Computed values

At the DFT-r2SCAN level, the 8 Ga atoms in amorphous InGaZnO_x (In/Ga/Zn molar ratio 5/1/3) (no defects, quench #6) (remark: not checked against measurements; a learned potential made the glass) shows an initial-state contribution to the gallium 1s binding-energy shift, averaged over the 4 atoms bonded to 4 O and referenced to the average of all gallium atoms of 0.10 eV and an initial-state contribution to the gallium 1s binding-energy shift, averaged over the 3 atoms bonded to 5 O and referenced to the average of all gallium atoms of -0.07 eV.